Simulation summary

With DFT-r2SCAN, we obtain for IrPaS₄ in Cccm, no. 66 a ηQ(Pa) of 0.69, an iridium electric field gradient (Vzz) of -5.89 ×10²¹ V/m², a ηQ(Ir) of 0.51, a magnitude of the Ir quadrupole coupling constant of 116 MHz and a highest ν_NQR(Ir) of 60.6 MHz.
Calculations on epsilon-silver vanadium oxide with DFT-r2SCAN yield a polaron-renormalised hole mass of 7.0 m_0.
With r2SCAN+U+rVV10, we obtain for titanium(II) fluoride in Pc, no. 7 a hole density-of-states effective mass of 6.0 m_0, an effective density of states in the valence band at 300 K of 3.7e+20 cm⁻³ and an energy offset ΔE to the next same-spin valence band of 0.13 eV.
With r2SCAN+SOC, we obtain for FeZrSc₂ in Imm2, no. 44 a m_orb(Zr) for M ∥ c of -0.010 μB, a m_orb(Fe) for M ∥ c of 0.042 μB and an orbital magnetic moment of iron with spins along the a axis of 0.033 μB.
Calculations on Zn₄FeTi₅ in P4/mmm, no. 123 with r2SCAN+SOC yield a m_orb(Fe) for M ∥ c of 0.026 μB and an orbital magnetic moment of iron with spins along the a axis of 0.026 μB.
With DFT-r2SCAN, we obtain for the 189Os Mössbauer effect in GaCu₂OsSc₄ in R3̄m, no. 166 a quadrupole coupling eQV_zz at the Os site of 0.26 mm/s, an osmium electric field gradient (Vzz) of 0.36 ×10²¹ V/m² and a ηQ(Os) of 0.00.
With r2SCAN+rVV10, we obtain for the hexagonal BN(0001)/SiC₂N₄(111) interface an ideal work of separation of 0.24 J/m2.
With DFT-r2SCAN, we obtain for the 197Au Mössbauer effect in AuPd₉Sc₂ in P4/mmm, no. 123 a gold quadrupole splitting Δ of 0.17 mm/s, a gold electric field gradient (Vzz) of 1.59 ×10²¹ V/m² and a ηQ(Au) of 0.00.
With r2SCAN+rVV10, we obtain for In₂Zn₂HgCl₆ in P1̄, no. 2 a mercury electric field gradient (Vzz) of -10.5 ×10²¹ V/m², a ηQ(Hg) of 0.31, a magnitude of the Hg quadrupole coupling constant of 98.3 MHz and a highest ν_NQR(Hg) of 49.9 MHz.
Calculations on BiLa₃O₃ in C2/m, no. 12 with GW (G0W0@r2SCAN) yield a theoretical Eg (direct) of 1.48 eV, a theoretical energy gap including spin-orbit interaction of 1.18 eV and a theoretical direct band gap with SOC of 1.34 eV.
With r2SCAN+rVV10, we obtain for the 197Au Mössbauer spectrum of AuSbTe in P3m1 a gold quadrupole splitting Δ of 0.13 mm/s, a gold electric field gradient (Vzz) of 1.25 ×10²¹ V/m² and a ηQ(Au) of 0.00.
With r2SCAN+rVV10, we obtain for Tl2PbPuSe4 in P2/m a spin-orbit-corrected formation energy per atom of -0.897 eV/atom and a Fermi-level density of states g(EF) in the presence of SOC of 0.16 per eV per atom.
With r2SCAN+rVV10 with HSE06 band edges, we obtain for the LaZn₅(101̄0)/cubic CsPbBr₃(100) interface (remark: this method failed a lab check: a barrier's change between two metals on one substrate) an n-type Schottky barrier of 0.06 eV.
Calculations on AuP2 in C2/c with DFT-r2SCAN yield a gold electric field gradient (Vzz) of 35.5 ×10²¹ V/m², a ηQ(Au) of 0.16, a magnitude of the Au quadrupole coupling constant of 469 MHz and a highest ν_NQR(Au) of 235 MHz.
With DFT-r2SCAN, we obtain for Sc4Au3Ge in R-3m a germanium electric field gradient (Vzz) of 0.22 ×10²¹ V/m², a magnitude of the Ge quadrupole coupling constant of 1.03 MHz and a highest ν_NQR(Ge) of 0.172 MHz.
With r2SCAN+SOC, we obtain for PtRh₂Fe₅ in I4/mmm, no. 139 a MAE density of -1.64 MJ/m³ and an anisotropy energy E_ani of -0.22 meV per magnetic atom.
With DFT-r2SCAN, we obtain for AuPtRhSc in Pmmm, no. 47 a platinum electric field gradient (Vzz) of -10.8 ×10²¹ V/m², a ηQ(Pt) of 0.31, a gold electric field gradient (Vzz) of -10.0 ×10²¹ V/m², a ηQ(Au) of 0.07, a magnitude of the Au quadrupole coupling constant of 132 MHz and a highest ν_NQR(Au) of 66.3 MHz.
Calculations on the 193Ir Mössbauer effect in IrRu₂Sc₃ in P4/mmm, no. 123 with DFT-r2SCAN yield an iridium quadrupole splitting Δ of -0.49 mm/s, an iridium electric field gradient (Vzz) of -3.15 ×10²¹ V/m² and a ηQ(Ir) of 0.00.
With r2SCAN+rVV10 with HSE06 band edges, we obtain for substitutional Sn on the Sb site (Sn_Sb) in L-antimony(III) oxide fluoride in Pnma, no. 62 (growth conditions most conducive to defect formation) a defect formation energy E^f for a mid-gap Fermi level of 0.80 eV.
Calculations on a Se monovacancy (V_Se) in 3R-molybdenum sulfoselenide with DFT-HSE06 yield a (0/-) defect level above the top of the valence band of 0.67 eV, a (0/-) defect level below the bottom of the conduction band of 0.71 eV, a (-/2-) defect level above the top of the valence band of 1.10 eV and a (-/2-) defect level below the bottom of the conduction band of 0.27 eV.
With DFT-HSE06, we obtain for Sb on Al's site in In3AlSb4 in I-42m a (2+/+) defect level above the top of the valence band of 0.44 eV, a (2+/+) defect level below the bottom of the conduction band of 0.39 eV, a (+/0) defect level above the top of the valence band of 0.83 eV and a (+/0) defect level below the bottom of the conduction band of 0.00 eV.
Calculations on the TaS₂(0001)/TaAs(001) interface with r2SCAN+rVV10 yield an ideal work of separation of 0.90 J/m2.
Calculations on the 197Au Mössbauer effect in AuLa₆As₅ in C2/m, no. 12 with r2SCAN+rVV10 yield a gold quadrupole splitting Δ of -0.44 mm/s, a gold electric field gradient (Vzz) of -3.84 ×10²¹ V/m² and a ηQ(Au) of 0.72.
With r2SCAN with HSE06 band edges, we obtain for a Ta interstitial (Taᵢ) in scheelite-type yttrium orthotantalate (growth conditions most conducive to defect formation) (remark: further charges may be stable) a defect formation energy E^f for a mid-gap Fermi level of 1.65 eV.